DFT results

A Zn atom (bonded to 5 O; to 4 O without the defect; 3.97 Å from the defect) at an O vacancy (charge +2; the missing O was bonded to 2 In and 1 Ga; nearest metals In at 2.1 Å, In at 2.5 Å, Ga at 2.6 Å, Ga at 3.2 Å and Zn at 3.6 Å) in low-density non-crystalline InGaZnO4 (mass density 5.53 g/cm³) was studied in HSE06 on r2SCAN geometries (remark: such values missed their lab check; a learned potential made the glass; includes a lasting rearrangement of the glass), where its quadrupole coupling C_Q of ⁶⁷Zn equals -29.8 MHz.